When PtAu3 [R-3m, rhombohedral] is calculated with WC (remark: doubtful: it includes the strain energy of another functional's geometry), the formation enthalpy is 0.02 eV per atom.
When Co4Ni4N [I4/mmm, tetragonal] (superlattice with a 1 + 1 repeat) is calculated with SevenNet-l3i5 (machine-learned potential), the bulk modulus B is 299 GPa.
We ran HSE on ordered Mg0.5Cd0.5Se [I-42d, tetragonal] and found that its mean atomic volume is 27.6 Å3/atom.
We ran r²SCAN on ordered Mo0.5W0.5Cr5 [Pmmm, orthorhombic] (superlattice with a 1 + 1 repeat) and found that its near-Fermi-level density of states (DOS, window half-width ≈ 0.4 eV) is 0.673 states/eV per atom.
We ran r²SCAN on scandium antimonide [P63/mmc, hexagonal] and found that its near-Fermi-level density of states (DOS, window half-width ≈ 0.4 eV) is 0.198 states/eV per atom.
When Nb2Pd [I4/mcm, tetragonal] is calculated with r²SCAN, the theoretical density is 9.279 g cm⁻³, the average distance from each atom to its closest neighbor is 2.665 Å, the lattice parameter a is 6.373 Å, the unit cell dimension c is 5.151 Å and the avg. distance from Nb to its 15 NNs is 3.102 Å.
When Y2MnRh2 [Immm, orthorhombic] is calculated with PET-OMat-S (machine-learned potential), the G_VRH is 29.91 GPa, the VRH Young's modulus is 80.55 GPa, the ν_H is 0.347, the isotropic aggregate V_P is 4.207 km s⁻¹, the speed of sound (shear waves, polycrystal) is 2.039 km s⁻¹ and the Debye temperature (elastic) is 250.3 K.
When RbAgC2 [P42/mmc, tetragonal] is calculated with r²SCAN, the formation enthalpy is 0.27 eV per atom.
We ran GGA-PBEsol on Zr2TaVN2 [P4mm, tetragonal] and found that its mean atomic volume is 13.3 Å3/atom.
We ran r²SCAN on Pt2Mg3Ag3 [R-3m, rhombohedral] (superlattice with a 1 + 1 repeat) (remark: doubtful: two programs disagree under PBEsol) and found that its 193 nm refractive index is 1.052.
When LaWN2 [P4/mmm] is calculated with HISS, the near-Fermi-level density of states (DOS, window half-width ≈ 0.4 eV) is 0.252 states/eV per atom.
When TaTi [P4/nmm, tetragonal] (superlattice with a 4 + 4 repeat) is calculated with WC, the near-Fermi-level density of states (DOS, window half-width ≈ 0.4 eV) is 1.750 states/eV per atom.